Simulation summary

HISS gives AgIn2 (Fm-3m) (remark: without LO-TO splitting) a top optical phonon of 128 cm⁻¹.